First-principles data

When a substitutional rhenium dopant (Re$_\text{Si}$) in Si (N↑ − N↓ equivalent to 2 μB at q = +1 and 1 μB at q = 0) is calculated with r2SCAN + one-dimensional multiphonon theory with HSE06 coupling (remark: one charge would lose its carrier to a band; other routes probably dominate; such values missed their lab check badly, and real capture can be far faster), the hole capture cross section by direct multiphonon emission at 300 K for the defect in charge state 0 is 7.4e-24 cm².
We ran optB88-vdW//rev-vdW-DF2 on SiH$_{2}$F(ads) → SiH$_{2}$(ads) + F(ads) on Si-terminated IrSi(011) (axes b < a < c) (remark: not checked against measurements) and found that its reaction energy for separately adsorbed reactants and products is -0.33 eV.
We ran HSE06 ΔSCF on r2SCAN+rVV10 geometries on a C atom (bonded to 3 H and Al; C-Al 1.95 Å) of intact adsorbed AlMe2(OiPr) on dried amorphous SiO2, with strained, exposed Si and 1.4 free OH per nm² (coverage 0.69 per nm²) (remark: its lab check passed, but had no case like this; one small patch, and a learned potential made the glass; the surface is metastable, as it has a lower form; at best metastable, as a reacted form is lower) and found that its E$_{B}$(C 1s) (adsorbate-free surface E$_{vac}$ = 0, calibrated to one experimental line) is 289.62 eV.
When an ordered monolayer of the thiol C18H38S (R-SH → RS* + ½ H2, R = octadecyl) on bare (111)-oriented platinum surface (5 molecules/nm², 1 per cell) is calculated with rev-vdW-DF2 (remark: this kind of calculation missed its lab check; such tilts were far too large), the tilt angle of the tails relative to the surface normal is 32 deg.
We ran rev-vdW-DF2 on the reaction Ru(C2H5)Cp(CO)* → Ru(C2H5)(Cp)* + CO* on Ru(0001) and found that its stretched Ru-C bond length in the TS geometry (bond breaking) is 2.69 Å, its magnitude of the imaginary vibrational wavenumber at the saddle point, slab kept rigid is 71 cm-1, its net charge on the adsorbate at the saddle point (Bader partitioning) is -0.22 e and its ZPVE correction to the forward barrier height is -0.03 eV.
We ran harmonic transition-state theory on optB88-vdW//rev-vdW-DF2 on the reaction RuH* → Ru* + H* on Al-terminated RuAl(100) (remark: the same calculation in rev-vdW-DF2 missed its lab check on barriers) and found that its log10 of the forward rate constant in s⁻¹ at 200 °C is 5.0, its log10 of the forward rate constant in s⁻¹ at 300 °C is 6.3, its log10 of the forward rate constant in s⁻¹ at 400 °C is 7.3 and its log₁₀(k_−1/s⁻¹), reverse step, per site with θ = 1 for each reacting adsorbate, T = 300 °C is 8.0.
We ran ωB97M-V//ωB97X-D3(BJ) on the gas-phase dissociation Hf(SiH3)(OMe)3⁺ → Hf(OMe)3⁺ + SiH3 (remark: not checked against measurements) and found that its dissociation energy at 0 K is 0.92 eV.
We ran r2SCAN-D4//ωB97X-D3(BJ) on the gas-phase dissociative electron attachment e⁻ + Co(OAc) → Co⁻ + OAc (remark: not checked against measurements) and found that its 0 K thermochemical limit for the reaction is 2.62 eV.